Calculated properties

MoRhCoCu (F-43m, No. 216) by r2SCAN (remark: not the ground state) => C12 223.5 GPa, C44 103.4 GPa, maximum local spin moment 1.458 μ_B, Poisson's ratio (Voigt–Reuss–Hill average) 0.424
UAs (Pm-3m) by LDA => C12 88.25 GPa, C44 27.03 GPa, maximum local spin moment 1.948 μ_B, Poisson's ratio (Voigt–Reuss–Hill average) 0.372, aggregate compressional wave velocity V_P 3.511 km/s, polycrystalline shear wave velocity 1.584 km/s; vs lab value: UAs (phase not stated): ordered moment = 1.93 μB (for U, 78 K, type I antiferromagnetic structure, neutron diffraction)
MnCoZn₂ (I4/mmm, No. 139) by PBEsol => C12 151.5 GPa, C13 120.6 GPa, C33 173.3 GPa, C44 105.6 GPa, maximum local spin moment 3.216 μ_B, M_orb for the most magnetic atomic species 0.015 μ_B
TiFeCoGe (F-43m, No. 216), lattice parameters set to CrFeCoGe values by r2SCAN => C12 228.8 GPa, C44 148.0 GPa, maximum local spin moment 0.792 μ_B, Poisson's ratio (Voigt–Reuss–Hill average) 0.334, aggregate compressional wave velocity V_P 6.812 km/s, polycrystalline shear wave velocity 3.402 km/s